{"compound": "m-HfO₂", "system": "Ca_Hf–S_O pair, charge +2, on the O site with 3 Hf at 2.04 to 2.14 Å, atom: S with 2 O at 1.65 to 1.67 Å, 4 Hf at 2.46 to 3.24 Å and 1 Ca at 2.82 Å, part of the defect", "method": "r²SCAN ΔSCF", "remark": "such values missed their lab check, which had only other elements", "S 2p core-level shift with respect to S_O in the 0 charge state [eV]": 5.01, "S 2p initial-state CLS vs. S_O (q = 0) [eV]": 4.80, "final-state relaxation contribution to the S 2p BE shift (reference: S on the O sublattice at charge 0) [eV]": 0.21}
{"compound": "wet-etch step in which HF and H₃O⁺ in water jointly break the Ge-O bond of the SiGe cluster model Ge(SiH₃)₃-OH", "system": "1 M pre-complexed etchant, +3 explicit H2O, associative route", "method": "PBE0-D3(BJ)/SMD//B3LYP-D4", "remark": "this method missed its lab check; in ωB97M-V/SMD it lies below a neighboring minimum, so is no barrier from that side", "Gibbs free energy of the second transition state (H transfer) relative to the separated reactants at 25 °C [kJ/mol]": 15.2}
{"compound": "amorphous SiO₂ bearing 2.1 trimethylsiloxy (OSiMe3) groups and 2.1 OH per nm²", "system": "F atom (bonded to Hf; one of 4 alike) of intact adsorbed HfF4, coverage = 0.69/nm2", "method": "r²SCAN+rVV10", "remark": "one small patch, and a learned potential made the glass; the surface is metastable, as it has a lower form", "fluorine–hafnium bond length [angstrom]": 1.97, "height relative to the topmost heavy atom of the surface before adsorption [angstrom]": -2.9}
{"compound": "In-Ga-O in the amorphous phase (In:Ga at. ratio 2:1)", "system": "O atom (bonded to 2 In and 2 Ga; 3.87 Å from the defect) at an O vacancy holding one H (charge -1; as H on metal; the missing O was bonded to 4 In; nearest metals In at 2.1 Å, In at 2.2 Å, In at 2.3 Å, In at 2.4 Å and Ga at 2.7 Å)", "method": "DFT-r2SCAN", "remark": "such values missed their lab check; a learned potential made the glass; it may ionize in a larger cell; metals trap two of the electrons, and in HSE06 such forms are almost never as stable as charge +1", "NQCC C_Q for ¹⁷O [MHz]": 3.44, "asymmetry ηQ of the quadrupole coupling tensor": 0.58}
{"compound": "N(CH₃)₃ on Al-terminated NiAl(100)", "method": "optB88-vdW//rev-vdW-DF2", "remark": "the same calculation in rev-vdW-DF2 missed its lab check on binding energies", "Gibbs adsorption energy within the harmonic approximation at 200 °C and 10 Pa [eV]": 0.06, "Gibbs adsorption energy within the harmonic approximation at 300 °C and 10 Pa [eV]": 0.31, "Gibbs adsorption energy within the harmonic approximation at 400 °C and 10 Pa [eV]": 0.56}
{"compound": "Si₀.₅Ge₀.₅(100)-(2×1):H surface (one H per dimer atom)", "system": "reaction Si-H* + ZrCp(NMe2)3 → Si-Zr(C5H5)(NMe2)2* + HNMe2 (ligand exchange on a hydrogen-ended surface), cell cross-section 1.22 nm² parallel to the surface", "method": "r²SCAN+rVV10", "remark": "one random arrangement of the alloy", "Zr-Si internuclear distance across the new bond in the optimized product structure [angstrom]": 2.85}
{"compound": "rhombohedral LiNbO₃", "space_group": "R3c", "system": "Ptᵢ defect", "method": "DD-RSH-CAM", "remark": "a lower state may be missing; spin-orbit coupling matters here, and is left out; less sure for a partly filled d or f shell; the guest may have taken a host atom's site; this method missed its lab check", "(+4/+5) transition level above the valence band [eV]": 1.49, "(+4/+5) transition level below the conduction band [eV]": 4.70, "(0/+2) transition level above the valence band [eV]": 4.22, "(0/+2) transition level below the conduction band [eV]": 1.97}
{"compound": "reaction Ir(EtCp)* + H* → Ir* + EtCpH* on Ir(100)", "system": "EtCpH: 1-ethylcyclopentadiene", "method": "harmonic transition-state theory on RPBE//rev-vdW-DF2", "remark": "only an estimate, as no saddle converged", "log₁₀(k1/s⁻¹), forward step, per site with θ = 1 for each adsorbed reactant, T = 200 °C": -20.7, "log₁₀(k1/s⁻¹), forward step, per site with θ = 1 for each adsorbed reactant, T = 300 °C": -14.6, "log₁₀(k1/s⁻¹), forward step, per site with θ = 1 for each adsorbed reactant, T = 400 °C": -10.4, "log10 of the reverse rate coefficient in s⁻¹ per surface site at 300 °C, for unit coverages of the reacting species": -1.7}
{"compound": "adsorbed Ti monomer on compressively strained Al(111) (1.5%, biaxial)", "method": "DFT-PBEsol", "remark": "the same calculation in r2SCAN+rVV10 missed its lab check on metal adatoms", "ΔE_ads from the free atom (negative = exothermic) [eV]": -3.725}
{"compound": "La₂Si₂O₇ glass", "system": "one H2O molecule", "method": "r²SCAN on r²SCAN+rVV10 geometries", "remark": "not checked against measurements; a learned potential made the glass; for the intact gas, which may also react with the glass; in some cells what the saddle joins is unconfirmed, or the barrier is only a lower bound for its path, or a lower path may be missing", "overall permeation barrier along the optimal minimum-energy path (MEP) through the glass, referenced to the isolated gas species (5-cell median) [eV]": 0.97}
{"compound": "an extra W atom in amorphous SiOₓ with x = 1.5", "system": "mean over cells' lowest sites", "method": "HSE06 on r²SCAN geometries", "remark": "not checked against measurements; the glass is a bond-switching model; charge or spin leaves the guest in some cells; inside a band", "(+2/+3) triple donor level above the valence band [eV]": -0.70}
{"compound": "Ca-doped wurtzite ZnO with Ca on 16.7% of cation sites", "system": "no applied stress, one quasirandom Zn₄₀Ca₈O₄₈ supercell, lowest-energy route found for polarity inversion of 48 f.u., path unconstrained", "method": "HSE06 on r²SCAN+rVV10 geometries", "calculated band gap Eg (at the transition state) [eV]": 3.03}
{"compound": "gaseous SiH3(SiMe3)", "system": "name: (trimethylsilyl)silane", "method": "G0W0@ωB97X-D3(BJ)//ωB97X-D3(BJ)", "remark": "not checked against measurements", "binding energy of occupied level 9 counted down from the HOMO, degenerate levels counted once [eV]": 22.2, "binding energy of occupied level 10 counted down from the HOMO, degenerate levels counted once [eV]": 23.0}
{"compound": "gas-phase ligand-exchange reaction ZrHF₃ + BH₃ → ZrH₂F₂ + BH₂F", "method": "ωB97X-D3(BJ)", "newly formed Zr–H bond distance in product 1 [angstrom]": 1.85, "Mayer's bond order for the new zirconium-hydrogen bond in the first-listed product": 0.96, "net atomic charge of Zr in the first product by Hirshfeld partitioning [e]": 0.87, "newly formed B–F bond distance in product 2 [angstrom]": 1.32, "MBO of the newly formed B–F bond in product 2": 1.21, "Hirshfeld (stockholder) charge on the second product's B atom [e]": 0.26}
{"compound": "4H-SiC", "system": "N_C–S_C pair, 4H polytype, charge 0, spin 1/2, on the hexagonal site of C and the quasi-cubic site of C, about Cs symmetry, nucleus: S with 4 Si at 2.15 to 2.46 Å, part of the defect, 2.33 Å from the atom with the most spin", "method": "DFT-HSE06", "remark": "probably depends on the cell's size", "e²Qq/h of ³³S [MHz]": 7.92, "asymmetry of the EFG tensor": 0.64, "local spin population from Voronoi analysis [electrons]": 0.021, "atomic s spin population ρs (PAW sphere) [electrons]": 0.006, "net p-electron spin within the atom's projector augmented-wave sphere [electrons]": 0.010, "atomic d spin population ρd (PAW sphere) [electrons]": 0.001}
{"compound": "V_O near the interfaces of a HfO₂/SiO₂ bilayer on Si(110)", "system": "interface 2, first SiO₂/HfO₂ contact, site 0.3 Å inside a-SiO₂, coordinated by 1 Hf + 1 Si", "method": "TASK", "remark": "one site in one model; one charge is only metastable; includes a wider rearrangement of the stack; not converged with the cell's size; the same calculation in HSE06 missed its lab check", "defect level (+2/+1) above EV of silicon [eV]": 2.10, "defect level (+2/0) above EV of silicon [eV]": 1.08}
{"compound": "W", "system": "palladium–vacancy pair moving on the tungsten sublattice, path: the lowest for long-range travel", "method": "DFT-PBEsol", "remark": "this method missed its lab check", "ΔVm (> 0 if the migration barrier rises under compression) [Å³]": 0.8, "dE_m/dε for in-plane biaxial strain, (110) plane (ε > 0 in tension, min. over orientations) [meV/%]": -98, "rate of change of the diffusion barrier with equibiaxial tensile strain in the (110) plane, highest value over orientations [meV/%]": 59, "dE_m/dε (uniaxial stress ∥ [100], tensile ε > 0) [meV/%]": -7}
{"compound": "a-InGaZnO₄, initially bare, after adding HF at 1.7 nm⁻²", "system": "recoil ejection of F from the surface, PKA: F with 1 F–Ga bond to the surface, depth from topmost atom: 0.36 Å, E_PKA = 6.48 eV, direction: outward normal, cell: 1.16 nm², temperature: 0 K, one trajectory", "method": "r²SCAN molecular dynamics", "remark": "a learned potential made the glass", "kinetic energy of F along the surface normal at t = 6.85 fs [eV]": 5.34, "kinetic energy of F along the surface normal at t = 14.69 fs [eV]": 3.77, "kinetic energy of F along the surface normal at t = 23.61 fs [eV]": 2.60, "kinetic energy of F along the surface normal at t = 34.11 fs [eV]": 1.86, "kinetic energy of F along the surface normal at t = 46.11 fs [eV]": 1.44, "kinetic energy of F along the surface normal at t = 59.61 fs [eV]": 1.18}
{"compound": "rock-salt PbSe", "space_group": "Fm3̄m", "system": "Ir_Pb defect", "method": "r²SCAN+rVV10 with HSE06 band edges + a hydrogenic model with r²SCAN's band mass", "remark": "spin-orbit coupling matters here, and is left out; less sure for a partly filled d or f shell; this method missed its lab check", "(0/+1) donor level above the valence band [eV]": 0.72, "(0/+1) donor level below the conduction band [eV]": 0.00}
{"compound": "the reaction AlH3(N(CH3)3)* → AlH3* + N(CH3)3* on Al-terminated Al3Ti(110) precovered with 6.4 I per nm²", "system": "1.4 nm² cell", "method": "rev-vdW-DF2", "remark": "this method missed its lab check on clean surfaces' barriers; the layer has a lower arrangement that the search missed; only an estimate, as no saddle converged; it binds differently on the clean surface", "ETS(covered) − ETS(clean), both relative to the gas phase [eV]": 0.56}
{"compound": "Bi-doped InSb (F-43m, 2.3×10²⁰ cm⁻³, 1.56% of Sb sites substituted)", "system": "neutral dopants in a periodic supercell, lattice constants fixed at the undoped r2SCAN+rVV10 values, without SOC", "method": "TASK on r²SCAN geometries", "remark": "not checked against measurements", "rms electron–impurity matrix element times supercell volume at momentum transfer 0.83 Å⁻¹, 0.75 eV from the band edge [eV Å³]": 26}
{"compound": "In-Zn-O in the amorphous phase (In:Zn at. ratio 5:1)", "system": "In atom (bonded to 5 O; 2.86 Å from the defect) at an O vacancy (charge +2; the missing O was bonded to 2 In and 1 Zn; nearest metals Zn at 2.3 Å, In at 2.5 Å, In at 2.9 Å, Zn at 3.2 Å and In at 3.2 Å)", "method": "LAK on r²SCAN geometries", "remark": "such values missed their lab check, which had only other elements; a learned potential made the glass", "¹¹⁵In quadrupolar coupling constant C_Q [MHz]": 340}
{"compound": "monoclinic ZrO₂", "system": "Nb_Zr defect, charge -1, spin 1, about C1 symmetry, nucleus: O with 2 Zr at 2.01 to 2.09 Å and 1 Nb at 2.13 Å, 2.13 Å from the atom with the most spin", "method": "r²SCAN on HSE06 geometries", "¹⁷O nuclear quadrupole coupling e²Qq/h [MHz]": -1.34, "local spin population from Voronoi analysis [electrons]": 0.068}
{"compound": "OH on S's site in free-standing monolayer WSSe (Janus 2H)", "method": "r²SCAN+rVV10+SOC", "remark": "such values missed their lab check", "(0/+1) donor level above the valence band [eV]": 1.08, "(0/+1) donor level below the conduction band [eV]": 0.50, "(+1/0) charge transition level relative to the vacuum level [eV]": -4.35, "(−1/0) acceptor level above the valence band [eV]": 1.86, "(−1/0) acceptor level below the conduction band [eV]": -0.28, "(0/-1) charge transition level relative to the vacuum level [eV]": -3.57}
{"compound": "Ru", "space_group": "Fm3̄m", "system": "shear plane (111), shear direction [112̄], remaining stresses zero", "method": "DFT-PBEsol", "true stress in shear at 1.4% strain [GPa]": 2.15, "true stress in shear at 3.5% strain [GPa]": 5.33, "true stress in shear at 7% strain [GPa]": 10.8}
{"compound": "non-crystalline In–Ga–Zn oxide with [In]:[Ga]:[Zn] = 3:2:1", "system": "O atom (bonded to 4 In; 3.73 Å from the defect) at an O vacancy holding two H (charge 0; as two H on metals; the missing O was bonded to 1 In and 2 Ga; nearest metals Ga at 2.1 Å, In at 2.1 Å, Ga at 2.4 Å, Ga at 3.2 Å and In at 3.7 Å)", "method": "DFT-r2SCAN", "remark": "not checked against measurements; a learned potential made the glass; with the core hole its sign may differ", "initial-state ΔBE(O 1s) vs. the O mean in the defect-free film [eV]": -0.42, "O 1s binding energy shift in the initial-state approximation, relative to the same atom without the defect [eV]": 0.12}
{"compound": "the reaction CH3CH(CH3)OH* → CH3CH(CH2)OH* + H* on Mo(110) precovered with 10.7 CO per nm²", "system": "1.12 nm² cell", "method": "optB88-vdW//rev-vdW-DF2", "remark": "the same calculation in rev-vdW-DF2 missed its lab check on clean surfaces' barriers", "forward activation barrier from the adsorbed reactant [eV]": 1.21, "ETS − E(gas-phase reactant) [eV]": 0.85}
{"compound": "bare Cu(111)", "system": "surface Cu atom (bonded to 9 Cu, and to W of the adsorbate; 0.3 Å below the adsorbate-free surface's top heavy atom) beside the adsorbed product of the step WCl5 → WCl4* + Cl*, coverage 1.14 per nm²", "method": "r²SCAN on r²SCAN+rVV10 geometries", "remark": "may be in another magnetic state; the product may have lower forms", "atoms-in-molecules (AIM) charge on Cu in the ground state [e]": -0.24, "Bader charge on core-ionised Cu, counting the hole's positive charge [e]": 0.23}
{"compound": "Al₂O₃/GaN(0001) interface", "system": "added O atom (bonded to 3 Ga at 1.91 Å; 1.2 Å into the GaN from the interface at the N face (000-1) of GaN) at an N dangling bond (backed by three Ga) with O in place of the N (charge 0; 1.2 Å into the GaN from the interface at the N face (000-1) of GaN) in a stack", "method": "HSE06 ΔSCF", "remark": "atoms' shifts narrowly missed their lab check; one small model of the interface; the glass has partly ordered; includes this model's interface dipole", "O 1s BE shift (reference: mean peak position inside the amorphous Al₂O₃, defect absent) [eV]": -0.28}
{"compound": "gaseous Hf(NCO)", "system": "name: (isocyanato)hafnium", "method": "G0W0@ωB97X-D3(BJ)//ωB97X-D3(BJ)", "remark": "not checked against measurements", "binding energy of occupied level 7 counted down from the HOMO, degenerate levels counted once [eV]": 17.8, "binding energy of occupied level 8 counted down from the HOMO, degenerate levels counted once [eV]": 28.5, "binding energy of occupied level 9 counted down from the HOMO, degenerate levels counted once [eV]": 33.9}
{"compound": "zinc-blende GaP", "space_group": "F-43m", "system": "As on Ga's site, charge -1, spin 1/2, about C3v symmetry, nucleus: Ga with 4 P at 2.35 to 2.37 Å, 3.14 Å from the atom with the most spin, mean of 3 alike", "method": "DFT-HSE06", "remark": "the isotropic part lacks core polarization", "⁶⁹Ga principal hyperfine coupling constant (smallest in magnitude) [MHz]": -21.5, "middle principal value of A(⁶⁹Ga) by magnitude [MHz]": -24.5, "principal value of A(⁶⁹Ga) with the greatest magnitude [MHz]": -28.3}
{"compound": "W₂C", "space_group": "P3̄1m", "system": "Li_W defect, chemical potentials bounded by the elemental phases or spontaneous vacancy formation, competing compounds not considered", "method": "RPBE on r²SCAN geometries", "remark": "not checked against measurements", "dissolution energy of Li from bulk Li (W-rich) [eV]": -0.16, "dissolution energy of Li from bulk Li (C-rich) [eV]": -0.21}